DFT results

Q: What does WC give for BiIrTi (space group #216)?
A: The bulk modulus is 151 GPa.

Q: What does PET-OMAD-S (machine-learned potential) give for Cu<sub>2</sub>Se<sub>4</sub>ZnZr (space group #82)?
A: The bulk modulus is 67 GPa.

Task: estimate the rVV10 result for Ge<sub>2</sub>Se<sub>6</sub>Sn (space group #12).
Answer: bulk modulus 36 GPa

Q: What does rVV10 give for BiInSb2Te6 (space group Cm)?
A: The bulk modulus is 34 GPa.

Task: estimate the GGA-PBEsol result for As<sub>2</sub>GaIn<sub>5</sub>N<sub>4</sub> (space group #1).
Answer: bulk modulus 102 GPa

Task: estimate the SevenNet-l3i5 (machine-learned potential) result for Cs<sub>2</sub>SiZn (space group #63).
Answer: bulk modulus 13 GPa

Q: What does MACE-MPA-0 (machine-learned potential) give for CSiZr<sub>3</sub> (space group #221)?
A: The bulk modulus is 135 GPa.

Q: What does GGA-PBEsol give for AlHf<sub>2</sub>Ti (space group #225)?
A: The bulk modulus is 112 GPa.

Q: What does PET-MAD-S 1.6 (machine-learned potential) give for Al<sub>3</sub>CuPd<sub>4</sub> (space group #123)?
A: The bulk modulus is 145 GPa.

Q: What does EAM (force field) give for Ag<sub>2</sub>AuNi<sub>5</sub> (space group #42)?
A: The bulk modulus is 126 GPa.

Q: What does PET-OMat-S (machine-learned potential) give for HfSiTi (space group #46)?
A: The bulk modulus is 136 GPa.

Task: estimate the GFN1-xTB (tight binding) result for TaSi4C5 (space group P3m1) (remark: doubtful: the cell is unstable against strain in DFT).
Answer: bulk modulus 184 GPa

Q: What does GGA-PBEsol give for AuInSb<sub>2</sub> (space group #65)?
A: The bulk modulus is 53 GPa.

Task: estimate the HSE result for In<sub>2</sub>MgSc<sub>3</sub> (space group #123).
Answer: bulk modulus 66 GPa

Task: estimate the GGA-PBEsol result for K2Li2SeTe (space group P4mm).
Answer: bulk modulus 24 GPa

Task: estimate the LDA result for Al<sub>2</sub>Br<sub>6</sub>Pb (space group #146).
Answer: bulk modulus 12 GPa

Q: What does SevenNet-0 (machine-learned potential) give for Fe<sub>2</sub>GaNi<sub>2</sub> (space group #166)?
A: The bulk modulus is 141 GPa.

Task: estimate the PBE0-1/3 result for InO<sub>8</sub>Rh<sub>3</sub>Sr<sub>2</sub> (space group #160).
Answer: bulk modulus 137 GPa

Q: What does GGA-PBEsol give for InScSe<sub>2</sub> (space group #166)?
A: The bulk modulus is 47 GPa.

Task: estimate the GGA-PBEsol result for Zn5S2Se2Te (space group I-4m2).
Answer: bulk modulus 66 GPa

Q: What does BEEF-vdW give for Ba<sub>2</sub>H<sub>2</sub>Se (space group #139)?
A: The bulk modulus is 32 GPa.

Q: What does PET-OMat-S (machine-learned potential) give for Cu<sub>3</sub>NiPdSc (space group #160)?
A: The bulk modulus is 141 GPa.

Task: estimate the LDA result for CuAgHgGeS4 (space group I-4).
Answer: bulk modulus 79 GPa

Task: estimate the LDA result for Pd<sub>3</sub>Si (space group #221).
Answer: bulk modulus 226 GPa

Q: What does HSE give for AlBiInP (space group #25)?
A: The bulk modulus is 56 GPa.

Task: estimate the PET-MAD-S 1.6 (machine-learned potential) result for AuCl<sub>3</sub>Rb<sub>4</sub> (space group #221).
Answer: bulk modulus 15 GPa

Task: estimate the GGA-PBEsol result for Al<sub>3</sub>As<sub>2</sub>InSb<sub>2</sub> (space group #8).
Answer: bulk modulus 58 GPa

Task: estimate the PET-OMat-S (machine-learned potential) result for AgCuIn<sub>2</sub>S<sub>4</sub> (space group #121).
Answer: bulk modulus 59 GPa

Task: estimate the Stillinger-Weber (force field) result for CdHg<sub>2</sub>Se<sub>6</sub>Zn<sub>3</sub> (space group #1).
Answer: bulk modulus 59 GPa

Task: estimate the PET-OMAD-S (machine-learned potential) result for Lu3GeS2 (space group P-3m1).
Answer: bulk modulus 67 GPa

Q: What does vdW-DF-cx give for Br<sub>2</sub>ClILi<sub>4</sub> (space group #82)?
A: The bulk modulus is 18 GPa.

Q: What does GGA-PBEsol give for Rb2TeO4 (space group I4/mmm)?
A: The bulk modulus is 60 GPa.